DFT results

compound & system & theory & remark & result \\
\hline
C on Si's site with added H near the interface of nitrided SiO2 on the polar faces of 4H-SiC & 0.7 Å into the 4H-SiC from interface 1, the Si face, (0001), of 4H-SiC against nitrided SiO2 & TASK & one site in one model; the passivant doesn't stay bonded at the defect; the same calculation in HSE06 missed its lab check & (+1/0) charge transition level above the VBM of 4H-SiC 1.22 eV; (0/-1) charge transition level above the VBM of 4H-SiC 2.17 eV \\
near-interfacial H_i defect in the Al2O3-on-4H-SiC(0001) structure & 3.8 Å into the amorphous Al2O3 from interface 2, the C face, (000-1), of 4H-SiC against Al2O3, bonded to 2 O at charge +1, bonded to 1 O at charge -1 & r2SCAN & one site in one model; includes a wider rearrangement of the stack; involves a charge that breaks a bond of the interface's own; the H stays a proton, with its electrons on the stack's own atoms; the same calculation in HSE06 missed its lab check & (+1/-1) charge transition level above the VBM of 4H-SiC 0.47 eV \\